cubic strontium disilicide, structure optimized with r2SCAN / r²SCAN + spin-orbit coupling (remark: its Fermi surface is small, so slight doping could change this greatly; it has a gap, or nearly one, in some functional, so may be no metal) / mean Fermi velocity 2.73 ×10⁵ m/s
SrCu [P6_3/mmc, #194], structure optimized with r2SCAN / r²SCAN + spin-orbit coupling (remark: without dispersion, so weakly bound layers or chains may lie too far apart) / mean Fermi velocity 6.31 ×10⁵ m/s
3R-tantalum carbosulfide [R-3m, #166], structure optimized with r2SCAN / HSE06 (remark: without dispersion, so weakly bound layers or chains may lie too far apart) / mean Fermi velocity 7.60 ×10⁵ m/s
YRh5 [P6/mmm], r2SCAN structure / LAK / mean Fermi velocity 4.52 ×10⁵ m/s
CaPtSb [Pnma], r2SCAN structure, axes b < a < c / r2SCAN / mean Fermi velocity 5.96 ×10⁵ m/s
BaPtIn2 [Cmcm, #63], at the r2SCAN equilibrium geometry, lattice constants ordered a < c < b / PBEsol / mean Fermi velocity 5.99 ×10⁵ m/s
Pt3Bi2Se2 [I2_13, #199], structure optimized with r2SCAN / HSE06 / mean Fermi velocity 7.73 ×10⁵ m/s
HfAu3 [Pmmn, #59], at the r2SCAN equilibrium geometry, lattice constants ordered a < c < b / r2SCAN / mean Fermi velocity 6.52 ×10⁵ m/s
Sc2Ni2Sn [P4/mbm, #127], structure optimized with r2SCAN / LAK / mean Fermi velocity 4.83 ×10⁵ m/s
LiRhIn2 [Fm-3m, #225], structure optimized with r2SCAN / HSE06 / mean Fermi velocity 11.4 ×10⁵ m/s
YAgPb [P-62m, #189], structure optimized with r2SCAN / PBEsol / mean Fermi velocity 3.62 ×10⁵ m/s
LiIrB [Fddd, #70], relaxed using the r2SCAN functional, a the shortest axis and c the longest / r²SCAN + spin-orbit coupling / mean Fermi velocity 4.65 ×10⁵ m/s
zirconium(I) bromide [R-3m, #166], structure optimized with r2SCAN / PBEsol (remark: without dispersion, so weakly bound layers or chains may lie too far apart; its Fermi surface is small, so slight doping could change this greatly; it has a gap, or nearly one, in some functional, so may be no metal) / mean Fermi velocity 1.77 ×10⁵ m/s
Nb4CoSi [P4/mcc, #124], structure optimized with r2SCAN / PBEsol / mean Fermi velocity 2.30 ×10⁵ m/s
Y2Ni3Si5 [Ibam, #72], r2SCAN cell and atomic positions, with b > a > c / LAK / mean Fermi velocity 5.48 ×10⁵ m/s
SrZnSb2 [Pnma, #62], r2SCAN-relaxed structure, b < c < a / r²SCAN + spin-orbit coupling (remark: without dispersion, so weakly bound layers or chains may lie too far apart; its Fermi surface is small, so slight doping could change this greatly) / mean Fermi velocity 3.25 ×10⁵ m/s
aluminium diboride [P6/mmm, #191], structure optimized with r2SCAN / LAK / mean Fermi velocity 16.1 ×10⁵ m/s
RbAg5Se3 [P4/nbm], r2SCAN structure / HSE06 (remark: its Fermi surface is small, so slight doping could change this greatly) / mean Fermi velocity 3.87 ×10⁵ m/s
LaCuGe2 [Cmcm], r2SCAN structure, axes c < a < b / PBEsol / mean Fermi velocity 6.28 ×10⁵ m/s
YRh2Ge2 [I4/mmm], r2SCAN structure / HSE06 / mean Fermi velocity 7.44 ×10⁵ m/s
Ta2Be17 [R-3m, #166], structure optimized with r2SCAN / PBEsol / mean Fermi velocity 6.00 ×10⁵ m/s
Li4RhH4 [I4/m], r2SCAN structure / LAK / mean Fermi velocity 6.75 ×10⁵ m/s
La2Pd2In [P4/mbm], r2SCAN structure / r²SCAN + spin-orbit coupling / mean Fermi velocity 4.34 ×10⁵ m/s
Zr5CuSb3 [P63/mcm], r2SCAN structure / LAK / mean Fermi velocity 4.12 ×10⁵ m/s
InTaSe2 [P-6m2], r2SCAN structure / LAK (remark: the lattice has imaginary phonons at 295 K in one or more functionals) / mean Fermi velocity 6.40 ×10⁵ m/s
Sc5Pt9Si7 [P-6, #174], structure optimized with r2SCAN / LAK / mean Fermi velocity 2.81 ×10⁵ m/s
Zr3Al2 [P4_2/mnm, #136], structure optimized with r2SCAN / r²SCAN + spin-orbit coupling / mean Fermi velocity 2.45 ×10⁵ m/s
Cu7Cd4As [Pnnm, #58], r2SCAN cell and atomic positions, with b > a > c / r²SCAN + spin-orbit coupling / mean Fermi velocity 6.32 ×10⁵ m/s
LiRhGa2 [Fm-3m, #225], structure optimized with r2SCAN / r²SCAN + spin-orbit coupling / mean Fermi velocity 9.47 ×10⁵ m/s
zirconium sulfocarbide MAX phase, structure optimized with r2SCAN / PBEsol / mean Fermi velocity 6.22 ×10⁵ m/s
rock-salt yttrium monosulphide, structure optimized with r2SCAN / LAK / mean Fermi velocity 9.66 ×10⁵ m/s
Zr3Pd4 [R-3, #148], structure optimized with r2SCAN / PBEsol / mean Fermi velocity 2.94 ×10⁵ m/s